With r2SCAN+rVV10, we obtain for the (101) surface of Ag2ZnSnTe4 (I-4) a surface energy of 0.4 J/m².
Calculations on Sc$_4$C$_3$ (211) (I-43d, #220) with r2SCAN+rVV10 (remark: may be polar) yield a surface energy of 2.2 J/m².
Calculations on tetragonal AlNaH$_4$ (101) with r²SCAN yield a surface energy of 0.2 J/m².
With r²SCAN, we obtain for scheelite-type MoBaO$_4$ (001) a surface energy of 0.4 J/m².
Calculations on Al$_2$BeSiN$_4$ (230) (Pmn2$_1$, #31) with r²SCAN yield a surface energy of 2.3 J/m².
Calculations on SnZr$_3$O$_8$ (100) (P-43m, #215) with r²SCAN yield a surface energy of 1.6 J/m².
With r²SCAN, we obtain for the (100) surface of PbGaO(BO3) (Pnma) a surface energy of 0.9 J/m².
Calculations on K$_2$Se$_3$ (111) (Cmc2$_1$, #36) with r²SCAN yield a surface energy of 0.2 J/m².